{"formula": "CH3CH(CH3)OH* → CH3CH(CH3)O* + H* on Ru(0001) precovered with 2.9 tmm nm⁻²", "case": "1.02 nm² cell, tmm: trimethylenemethane", "xc": "RPBE//rev-vdW-DF2", "remark": "it binds differently on the clean surface", "TS energy shift, covered minus clean surface, gas-referenced [eV]": 1.53}
{"formula": "low quartz (SiO2)", "case": "Cu_i-Sn_Si complex, charge 0, spin 1/2, about C1 symmetry, nucleus: Cu with 3 O at 1.97 to 2.05 Å, part of the defect, 3.0 Å from the atom with the most spin", "xc": "PBEsol on HSE06 geometries", "remark": "transition-metal guests' couplings missed their lab check; this charge is never the stable one", "Fermi contact contribution to the ⁶³Cu hyperfine coupling [MHz]": -26.9, "axial hyperfine parameter b of copper-63 (A∥ = a_iso + 2b) [MHz]": -12.6}
{"formula": "a-InZnO (In:Zn = 1:2)", "case": "O atom (neighbours Zn at 1.98 Å (which has 5 O), Zn at 1.98 Å (4 O), In at 2.14 Å (5 O), In at 2.17 Å (5 O)), defect-free, quenched sample 3, rearranged to a lower form, 1 eV broadening, energy scale calibrated to ZnO's measured peak", "xc": "r2SCAN with half a core hole", "remark": "such values missed their lab check; a learned potential made the glass", "E_onset (O K-edge, σ = 0.25 Mb) [eV]": 531.73, "O K-edge absorption centroid position in the 528–548 eV window [eV]": 538.91, "1st peak energy in O K-XANES (of 4 peaks) [eV]": 533.7, "absorption peak position E_peak at the O K edge (peak 2 of 4) [eV]": 539.5, "photon energy at the 3rd of 4 O K-edge absorption maxima [eV]": 542.6, "position of the 4th of 4 absorption peaks at the O K edge [eV]": 544.8}
{"formula": "cubic CdTe", "case": "Cr_Cd, net spin 4 μB at charge 0 and 5 μB at charge -1", "xc": "HISS", "remark": "such values missed their lab check", "reorganization energy in charge state 0, from the optimized geometry of charge state -1 [eV]": 0.17, "Huang–Rhys S of the final charge state 0 after a vertical transition at the geometry of charge state -1": 18, "effective vibrational energy ħΩ of the charge 0 state along the 0/-1 configuration coordinate [meV]": 8, "reorganization energy in charge state -1, from the optimized geometry of charge state 0 [eV]": 0.18, "Huang–Rhys S of the final charge state -1 after a vertical transition at the geometry of charge state 0": 18, "effective vibrational energy ħΩ of the charge -1 state along the 0/-1 configuration coordinate [meV]": 8}
{"formula": "extra Tl atom in porous organosilicate dielectric (SiCOH) with 2 CH3 : 3 Si", "case": "charge +1, mean over cells", "xc": "DD-PBE0 on r2SCAN geometries", "remark": "not checked against measurements; the glass is a bond-switching model; a saddle is unconfirmed", "diffusion barrier for 10 Å of travel starting at the global-minimum site [eV]": 0.34}
{"formula": "Rh substituting for one Mo atom at a depth of 1.4 Å in Mo(100)", "xc": "BEEF-vdW on rescaled rev-vdW-DF2 geometries", "remark": "the same calculation in rev-vdW-DF2 missed its lab check on pure metals", "formation energy of substitutional Rh on the Mo site (referenced to the elemental solids) [eV]": 0.48, "segregation energy E_seg with respect to the same type of site at a depth of 4.6 Å (negative if this site is favoured) [eV]": 0.12}
{"formula": "the reactant complex of the gas-phase oxidative addition Ir(Me-amd)(CO) + CH3OH → IrH(Me-amd)(CH3O)(CO)", "case": "singlet; Me-amd: N,N'-dimethylacetamidinate", "xc": "ωB97X-D3(BJ)", "O-H bond length (bond that breaks during the reaction) [Å]": 0.97, "Mayer bond index of the O-H bond that the reaction cleaves": 0.94, "separation of the iridium and oxygen atoms between which the reaction forms a bond [Å]": 2.15, "Mayer bond order for the iridium–oxygen bond established in the course of the reaction": 0.32, "separation of the iridium and hydrogen atoms between which the reaction forms a bond [Å]": 2.59, "Mayer bond order for the iridium–hydrogen bond established in the course of the reaction": 0.00}
{"formula": "2H-AlN", "case": "Ti_Al-Ga_Al complex, charge 0, spin 1/2, about C1 symmetry, nucleus: Ga with 4 N at 1.93 to 1.96 Å, part of the defect, 3.19 Å from the atom with the most spin", "xc": "hybrid DFT (HSE06)", "remark": "the isotropic part lacks core polarization", "⁶⁹Ga A-tensor eigenvalue of least magnitude [MHz]": 52.4, "gallium-69 hyperfine parameter along the principal axis of second-strongest coupling [MHz]": 53.3, "principal value of A(⁶⁹Ga) with the greatest magnitude [MHz]": 62.0}